Relaxed structures from a DFT study of Si on P's site at the P core of the 30° Shockley partial in InP (F-43m)

They can include metastable forms and reference structures, such as a clean host or a free molecule. Learned potentials proposed many of the starting structures, and made any amorphous part.

The defect in the dipole's cell (In288P287Si, net moment 1 μB), relaxed in r2SCAN:
576
Lattice="22.3452 -20.4671 0.9988 21.172 20.4671 -0.9253 0 0 16.707" pbc="T T T"
P 13.007 9.789 -0.404
In 27.545 7.224 -0.251
P 27.514 9.775 -0.255
In 15.434 10.63 -0.277
In 29.909 10.648 -0.342
P 15.466 13.194 -0.255
P 17.898 6.39 -0.226
P 25.142 6.374 -0.192
In 20.314 7.228 -0.19
P 20.286 9.784 -0.207
In 22.699 10.631 -0.202
P 22.701 13.186 -0.165
In 17.892 14.041 -0.176
In 25.108 14.042 -0.197
In 25.213 3.821 -0.128
P 17.964 16.601 -0.086
P 25.138 16.593 -0.116
In 20.391 17.469 -0.062
In 15.856 0.438 0.028
In 22.94 0.414 0.031
P 13.529 -0.462 0.141
In 20.697 -2.983 0.174
In 27.994 -2.985 0.244
In 13.52 -3.016 0.294
P 30.527 -7.232 0.396
P 32.972 -3.748 0.378
In 11.183 -6.561 0.473
In 32.947 -6.335 0.488
P 11.216 -4.064 0.501
P 8.741 -7.285 0.621
In 6.36 -2.987 0.754
In 35.414 -2.947 0.84
P 6.388 -0.431 0.882
In 4.062 0.459 0.979
P 42.947 -0.438 1.091
In 40.557 0.427 1.152
P 4.406 2.999 1.245
P 35.626 -0.405 1.26
In 6.864 3.822 1.319
P 6.921 6.387 1.423
In 35.943 3.903 1.512
Si 9.973 -0.622 1.647
P 35.973 6.445 1.554
In 9.361 7.199 1.619
P 11.918 2.939 1.725
P 33.534 3.136 1.705
In 31.144 7.292 1.703
P 31.132 9.832 1.73
In 11.794 10.665 1.666
In 14.308 3.839 1.845
P 14.255 6.399 1.765
P 28.762 6.389 1.831
P 16.658 9.795 1.823
In 26.307 10.623 1.841
In 28.816 3.835 1.896
P 21.524 6.376 1.906
In 16.675 7.237 1.852
In 23.933 7.222 1.897
P 23.9 9.775 1.884
In 19.078 10.637 1.88
P 19.094 13.195 1.916
P 26.298 13.171 1.875
In 21.511 14.048 1.933
P 31.288 -0.454 2.027
P 19.186 2.976 1.957
P 26.425 2.969 1.964
In 21.594 3.821 1.974
P 21.568 16.605 2.023
In 23.984 17.472 1.996
P 24.178 -0.443 2.117
In 19.348 0.426 2.138
In 26.572 0.417 2.084
In 21.94 -16.618 2.245
P 16.953 -0.423 2.184
In 12.219 0.4 2.162
P 19.528 -17.482 2.289
P 22.007 -14.06 2.333
In 24.426 -13.211 2.341
In 21.994 -6.391 2.341
P 21.928 -3.836 2.266
In 17.091 -2.976 2.3
In 24.339 -2.994 2.276
In 33.531 0.668 2.267
In 17.207 -13.183 2.393
P 24.446 -10.651 2.373
P 17.203 -10.633 2.423
In 19.612 -9.788 2.375
In 26.867 -9.809 2.42
P 19.583 -7.234 2.358
P 26.857 -7.247 2.389
In 14.746 -6.391 2.446
P 14.7 -3.839 2.405
P 29.234 -3.839 2.364
In 31.656 -2.971 2.41
In 29.278 -6.401 2.464
In 9.951 -3.048 2.491
P 31.727 -10.688 2.564
In 12.377 -9.814 2.563
P 12.357 -7.272 2.603
P 34.163 -7.223 2.603
In 7.526 -6.443 2.718
In 36.598 -6.408 2.823
P 7.557 -3.914 2.782
In 7.901 0.422 2.818
P 36.659 -3.844 2.91
In 39.109 -3.014 3.009
P 2.966 -0.435 3.093
P 39.366 -0.462 3.227
In 0.583 0.435 3.152
In 36.992 0.391 3.323
P 8.11 2.95 3.407
P 37.107 2.966 3.561
In 10.574 3.719 3.73
P 10.585 6.312 3.731
In 34.778 7.276 3.66
In 32.362 4 3.81
P 32.347 6.52 3.797
In 12.999 7.211 3.833
P 13.007 9.788 3.775
In 29.927 10.657 3.833
In 27.554 7.24 3.922
P 27.525 9.791 3.92
In 15.431 10.635 3.901
P 15.457 13.201 3.925
P 15.533 2.974 3.971
P 30.028 2.975 3.974
In 17.953 3.82 4.03
In 25.215 3.825 4.046
P 17.891 6.378 3.953
P 25.152 6.379 3.983
In 20.308 7.225 3.989
P 20.288 9.783 3.969
In 22.701 10.636 3.975
P 22.716 13.195 4.011
In 17.883 14.04 4.006
In 25.127 14.057 3.975
In 30.106 0.404 4.133
P 22.817 2.97 4.07
P 17.945 16.599 4.105
P 25.192 16.616 4.059
In 20.369 17.464 4.12
P 27.732 -0.455 4.21
P 20.589 -0.436 4.213
In 15.678 0.427 4.245
In 22.98 0.419 4.199
P 23.128 -17.474 4.332
In 25.555 -16.616 4.338
In 20.717 -2.988 4.349
In 18.33 -16.62 4.388
P 25.629 -14.056 4.434
In 20.803 -13.205 4.427
P 23.208 -7.242 4.437
In 18.376 -6.39 4.449
P 18.317 -3.837 4.379
P 25.564 -3.847 4.383
In 27.981 -3 4.427
P 13.261 -0.427 4.378
P 18.392 -14.06 4.468
In 28.057 -13.213 4.502
P 20.814 -10.646 4.461
P 28.09 -10.647 4.52
In 16.002 -9.791 4.523
In 23.229 -9.8 4.458
P 15.974 -7.243 4.515
In 25.626 -6.404 4.466
In 13.465 -2.977 4.476
P 13.604 -10.654 4.619
In 30.518 -9.804 4.632
P 30.53 -7.227 4.572
P 32.986 -3.744 4.553
In 11.118 -6.362 4.67
In 32.951 -6.332 4.664
P 11.058 -3.791 4.684
P 8.735 -7.264 4.796
In 6.441 -2.99 4.892
In 35.449 -2.989 5.005
P 6.718 -0.427 4.984
In 4.291 0.429 5.132
In 33.566 0.661 5.199
P 42.877 -0.443 5.284
P 35.81 -0.469 5.436
In 40.495 0.432 5.36
P 4.44 2.987 5.415
In 6.878 3.835 5.473
P 6.928 6.396 5.597
In 35.964 3.905 5.664
P 35.98 6.446 5.735
In 9.365 7.204 5.787
In 11.795 10.668 5.842
P 11.835 2.885 5.918
P 33.568 3.112 5.859
P 14.229 6.357 5.945
In 31.139 7.3 5.906
P 31.131 9.838 5.915
In 14.266 3.789 6.029
In 28.807 3.84 6.043
P 28.758 6.394 6.007
In 16.654 7.213 6.026
P 16.649 9.777 5.996
In 26.312 10.627 6.016
P 19.194 2.976 6.131
P 26.419 2.969 6.14
In 21.602 3.823 6.149
P 21.529 6.378 6.081
In 23.938 7.225 6.07
P 23.904 9.779 6.06
In 19.071 10.625 6.055
P 19.095 13.185 6.088
P 26.301 13.178 6.056
In 21.511 14.044 6.104
P 31.458 -0.394 6.201
P 21.573 16.603 6.189
In 23.986 17.479 6.153
P 16.987 -0.436 6.291
P 24.159 -0.445 6.313
In 19.373 0.426 6.278
In 26.546 0.417 6.29
In 21.928 -16.614 6.425
P 19.514 -17.479 6.469
P 22.002 -14.056 6.511
In 24.419 -13.2 6.519
P 24.446 -10.642 6.549
P 19.582 -7.235 6.542
In 21.993 -6.393 6.523
P 14.711 -3.856 6.532
P 21.927 -3.838 6.452
P 29.257 -3.82 6.538
In 17.101 -2.987 6.457
In 24.337 -2.996 6.458
In 17.212 -13.182 6.57
P 17.204 -10.632 6.608
In 19.613 -9.789 6.555
In 26.869 -9.8 6.6
P 26.865 -7.237 6.566
In 14.758 -6.407 6.604
In 29.288 -6.386 6.641
In 31.678 -2.929 6.58
In 12.115 0.398 6.554
P 31.728 -10.685 6.739
In 12.379 -9.824 6.702
P 12.364 -7.283 6.697
P 34.161 -7.221 6.781
In 7.531 -6.443 6.9
In 9.937 -3.108 6.904
In 36.595 -6.405 7.012
P 7.53 -3.899 6.991
P 36.645 -3.841 7.114
In 39.089 -2.996 7.197
P 2.995 -0.425 7.185
In 7.676 0.438 7.213
In 0.606 0.436 7.274
P 39.291 -0.439 7.441
In 36.907 0.466 7.57
P 8.086 2.961 7.583
P 9.934 -0.631 7.732
P 37.098 3.013 7.75
In 34.765 7.285 7.836
In 10.559 3.735 7.938
P 10.573 6.319 7.908
P 13.005 9.786 7.95
In 32.36 3.904 7.96
P 32.358 6.453 7.965
In 12.994 7.209 8.011
In 29.91 10.649 8.012
P 15.554 2.974 8.142
P 30 3.002 8.142
P 17.895 6.387 8.127
In 27.546 7.227 8.102
P 20.285 9.783 8.147
P 27.515 9.779 8.098
In 15.433 10.627 8.077
P 15.465 13.192 8.099
In 30.187 0.461 8.246
P 22.814 2.968 8.25
In 17.965 3.834 8.199
In 25.215 3.823 8.225
P 25.144 6.376 8.162
In 20.312 7.227 8.164
In 22.699 10.63 8.152
P 22.701 13.186 8.189
In 17.891 14.039 8.178
In 25.109 14.039 8.154
P 25.132 16.593 8.236
P 17.963 16.599 8.268
In 20.389 17.469 8.292
P 20.546 -0.432 8.402
P 27.8 -0.436 8.365
In 15.86 0.439 8.389
In 22.945 0.415 8.386
P 23.135 -17.474 8.5
In 25.561 -16.615 8.5
In 20.703 -2.984 8.528
P 13.524 -0.481 8.496
In 18.336 -16.613 8.574
P 18.394 -14.055 8.648
P 25.63 -14.056 8.603
In 20.805 -13.202 8.607
P 20.82 -10.645 8.639
In 23.234 -9.797 8.637
P 23.216 -7.24 8.614
In 18.364 -6.387 8.629
In 25.633 -6.397 8.642
P 18.298 -3.832 8.561
P 25.578 -3.839 8.559
In 13.551 -3.036 8.645
In 27.995 -2.985 8.597
In 28.059 -13.217 8.678
P 28.089 -10.651 8.698
In 15.988 -9.79 8.702
P 15.958 -7.237 8.698
P 30.527 -7.231 8.75
P 32.972 -3.748 8.731
P 13.579 -10.632 8.797
In 30.517 -9.808 8.809
In 11.181 -6.565 8.834
In 32.947 -6.334 8.842
P 11.228 -4.052 8.846
P 8.739 -7.28 8.972
In 6.353 -3.005 9.088
In 35.414 -2.948 9.194
P 6.394 -0.442 9.22
In 4.06 0.466 9.342
P 42.945 -0.439 9.444
In 40.555 0.427 9.505
P 35.626 -0.406 9.613
P 4.407 3.002 9.6
In 6.865 3.825 9.665
P 6.921 6.386 9.78
In 35.944 3.901 9.865
P 35.975 6.443 9.907
P 9.974 -0.641 9.978
In 9.36 7.198 9.973
In 11.794 10.663 10.02
P 11.89 2.919 10.073
P 33.535 3.137 10.06
P 14.243 6.38 10.118
In 31.145 7.294 10.057
P 31.133 9.835 10.084
In 14.3 3.819 10.199
In 28.816 3.836 10.25
P 28.763 6.391 10.185
In 16.666 7.225 10.206
P 16.653 9.786 10.176
P 23.905 9.781 10.237
In 19.073 10.631 10.233
In 26.313 10.632 10.194
P 26.308 13.185 10.229
P 19.185 2.976 10.309
P 26.426 2.97 10.318
In 21.595 3.822 10.327
P 21.525 6.377 10.259
In 23.935 7.226 10.251
P 19.092 13.191 10.269
In 21.509 14.044 10.287
P 31.288 -0.454 10.382
In 26.575 0.418 10.438
P 21.566 16.602 10.377
In 23.98 17.469 10.351
P 16.952 -0.426 10.54
P 24.182 -0.442 10.472
In 12.244 0.405 10.498
In 19.349 0.426 10.492
P 19.527 -17.482 10.644
In 21.939 -16.617 10.6
P 21.931 -3.837 10.621
In 24.342 -2.994 10.63
In 33.531 0.668 10.616
P 22.005 -14.059 10.688
In 17.208 -13.185 10.747
In 24.423 -13.21 10.697
P 24.444 -10.65 10.728
In 19.613 -9.79 10.728
P 19.586 -7.236 10.712
P 26.856 -7.245 10.744
In 21.996 -6.391 10.695
P 29.234 -3.838 10.718
In 17.102 -2.98 10.654
P 17.205 -10.634 10.778
In 26.865 -9.806 10.777
In 14.754 -6.401 10.799
In 29.278 -6.401 10.819
P 14.711 -3.847 10.761
In 9.967 -3.105 10.83
In 31.656 -2.972 10.764
P 31.726 -10.69 10.918
In 12.378 -9.816 10.916
P 12.361 -7.272 10.957
P 34.162 -7.225 10.956
In 7.537 -6.431 11.071
P 7.56 -3.882 11.131
In 36.597 -6.409 11.177
In 7.821 0.424 11.156
P 36.658 -3.845 11.263
In 39.107 -3.015 11.363
P 2.961 -0.438 11.445
In 0.577 0.436 11.505
P 39.364 -0.463 11.579
In 36.99 0.391 11.675
P 8.137 2.925 11.739
P 37.106 2.966 11.916
In 34.779 7.274 12.012
In 10.598 3.718 12.108
P 10.584 6.306 12.083
P 32.347 6.521 12.15
P 13.005 9.783 12.128
In 32.361 4.001 12.163
In 13 7.206 12.19
In 29.927 10.663 12.186
P 15.527 2.97 12.325
P 30.028 2.975 12.327
P 17.888 6.375 12.306
P 25.153 6.381 12.336
In 20.306 7.223 12.342
In 27.554 7.243 12.275
P 20.287 9.781 12.323
P 27.526 9.795 12.274
In 15.43 10.632 12.255
In 22.701 10.635 12.329
P 15.455 13.198 12.278
In 25.128 14.054 12.333
P 22.818 2.971 12.422
In 17.951 3.816 12.382
In 25.216 3.826 12.399
P 22.716 13.194 12.364
In 17.882 14.038 12.36
P 25.191 16.614 12.411
In 30.106 0.405 12.488
P 17.943 16.597 12.458
In 20.367 17.462 12.474
P 27.732 -0.455 12.564
P 20.592 -0.436 12.564
In 15.659 0.422 12.59
In 22.982 0.42 12.551
P 23.129 -17.474 12.686
In 18.33 -16.619 12.743
In 25.555 -16.615 12.696
P 18.319 -3.838 12.736
P 25.565 -3.846 12.738
In 20.719 -2.988 12.704
P 13.226 -0.435 12.72
P 18.391 -14.06 12.823
P 25.628 -14.056 12.789
In 20.801 -13.204 12.782
P 20.813 -10.646 12.816
In 23.228 -9.799 12.813
P 23.208 -7.242 12.793
In 18.378 -6.391 12.803
In 25.626 -6.403 12.821
In 13.474 -2.986 12.829
In 27.982 -3 12.781
In 28.056 -13.217 12.861
P 28.089 -10.651 12.875
In 16.004 -9.792 12.877
P 15.977 -7.244 12.872
P 30.53 -7.229 12.926
P 32.985 -3.745 12.907
P 13.606 -10.657 12.97
In 30.517 -9.806 12.987
In 11.119 -6.359 13.02
In 32.95 -6.334 13.017
P 11.061 -3.777 13.037
P 8.735 -7.255 13.152
In 6.438 -2.996 13.266
P 6.715 -0.436 13.341
In 35.448 -2.99 13.359
In 4.281 0.426 13.483
P 42.871 -0.444 13.634
In 33.564 0.661 13.557
In 40.49 0.432 13.712
P 35.808 -0.47 13.788
P 4.445 2.981 13.767
In 6.893 3.804 13.833
P 6.934 6.373 13.943
In 35.963 3.905 14.018
P 35.979 6.447 14.089
In 9.366 7.197 14.145
P 33.567 3.113 14.212
In 11.794 10.666 14.196
P 11.846 2.886 14.281
P 14.231 6.359 14.301
In 31.138 7.301 14.259
P 16.65 9.778 14.35
P 31.131 9.839 14.266
In 14.272 3.791 14.391
In 28.806 3.84 14.396
P 21.529 6.378 14.434
P 28.757 6.394 14.359
In 16.656 7.215 14.382
In 23.937 7.225 14.424
P 23.904 9.778 14.413
In 19.071 10.625 14.408
In 26.311 10.627 14.371
P 19.095 13.185 14.441
P 26.302 13.178 14.412
P 19.194 2.977 14.483
P 26.418 2.969 14.493
In 21.601 3.823 14.501
In 21.511 14.044 14.458
P 21.574 16.602 14.541
In 23.988 17.477 14.511
P 16.98 -0.434 14.631
P 31.456 -0.395 14.555
In 19.367 0.426 14.623
In 26.545 0.418 14.644
P 24.158 -0.445 14.666
P 19.513 -17.479 14.822
In 21.927 -16.613 14.78
P 21.926 -3.838 14.807
In 17.094 -2.986 14.81
In 24.336 -2.995 14.812
P 22.001 -14.056 14.864
In 17.211 -13.182 14.924
In 24.418 -13.201 14.874
P 24.446 -10.642 14.903
In 19.612 -9.788 14.91
P 19.581 -7.234 14.898
P 26.865 -7.238 14.919
In 21.992 -6.392 14.877
P 14.705 -3.851 14.894
P 29.257 -3.82 14.892
In 31.678 -2.93 14.934
In 12.084 0.389 14.912
P 17.204 -10.631 14.963
In 12.379 -9.825 15.05
In 26.869 -9.801 14.954
P 12.365 -7.286 15.042
In 14.755 -6.402 14.957
In 29.288 -6.387 14.995
P 31.728 -10.69 15.092
P 34.161 -7.223 15.134
In 7.531 -6.439 15.264
In 9.935 -3.091 15.27
In 36.595 -6.406 15.365
P 7.531 -3.898 15.357
P 36.645 -3.842 15.468
P 2.985 -0.428 15.532
In 39.088 -2.996 15.551
In 0.6 0.437 15.622
In 7.686 0.426 15.578
P 39.29 -0.44 15.795
In 36.905 0.466 15.924
P 8.097 2.955 15.947
P 9.938 -0.628 16.029
P 37.098 3.013 16.105
In 34.764 7.288 16.19
In 10.573 3.731 16.31
In 32.359 3.905 16.314
P 10.577 6.319 16.263
P 32.357 6.454 16.317
In 12.996 7.213 16.367
P 15.561 2.978 16.499
P 29.999 3.002 16.495
In 30.185 0.461 16.6
P 22.812 2.967 16.603
In 17.967 3.836 16.553
P 27.798 -0.436 16.718
P 20.54 -0.431 16.75
P 23.137 -17.475 16.851
In 18.335 -16.613 16.927
In 25.565 -16.618 16.855
P 18.292 -3.829 16.915
P 25.577 -3.839 16.912
P 18.394 -14.055 17.002
P 25.632 -14.058 16.953
In 20.804 -13.202 16.961
In 28.064 -13.227 17.026
P 28.091 -10.658 17.047
P 20.819 -10.644 16.993
In 23.233 -9.797 16.991
P 23.216 -7.239 16.968
In 18.359 -6.384 16.982
In 25.633 -6.397 16.996
P 13.577 -10.629 17.15
In 15.985 -9.786 17.056
P 15.953 -7.233 17.053
In 30.517 -9.81 17.161
